First-principles data

Calculations on the tin germanide SnGe₃ (P3m1) (shear strain of +4.5% between the [11̄00] and [0001] directions) with PW91 yield a density of states N(E) averaged over approximately EF ± 0.2 eV of 0.094 states/eV per atom.